Calculated properties

Pb3BeO4 (P63) was studied in HSE06, where its E_form equals -1.48 eV/atom.
Ge4As2Te7 (R3m) was studied in r2SCAN+D4, where its E_form equals 0.00 eV/atom.
schafarzikite-type ZnSb2O4 (NM calculation) was studied in r2SCAN+U, where its E_form equals -1.56 eV/atom.
MgNi2B2 (magnesium nickel boride) (C2/c) was studied in r2SCAN, where its E_form equals -0.26 eV/atom.
TmIrPd8 intermetallic (P4/m) was studied in r2SCAN, where its E_form equals -0.31 eV/atom.
Within r2SCAN+rVV10, RbLiI2 (rubidium lithium iodide) (I-42d) is found to have an E_form of -1.51 eV/atom.
PdAu2Cd2 intermetallic (I4/mmm) was studied in r2SCAN, where its E_form equals -0.27 eV/atom.
HfZrCo6B4 (P6/mmm) was studied in r2SCAN, where its E_form equals -0.48 eV/atom.
CoTeO2F2 (I41md) was studied in r2SCAN, where its E_form equals -1.56 eV/atom.
Measurements on PdCl2 (phase not stated) find a formation enthalpy of -172 kJ/mol. PdCl2 (palladium chloride) (P-3) was studied in r2SCAN+rVV10, where its E_form equals -0.63 eV/atom.
Within r2SCAN+rVV10, La2HfN2Te2 (I4/mmm) is found to have an E_form of -1.87 eV/atom.
tetragonal LuO(OH) was studied in HSE06, where its E_form equals -2.71 eV/atom.
BaZn2(PO4)2 (P321) was studied in r2SCAN, where its E_form equals -2.50 eV/atom.
When K2WO4 (C2/m) is measured, the formation enthalpy is -1581 kJ/mol. Within r2SCAN, K2WO4 (potassium tungsten oxide) (Fd-3m) is found to have an E_form of -2.34 eV/atom.
RbScS2 (R-3m) was studied in PBE, where its E_form equals -1.73 eV/atom.
Li3CuS2 (lithium copper sulfide) (P-4m2) was studied in r2SCAN, where its E_form equals -1.17 eV/atom.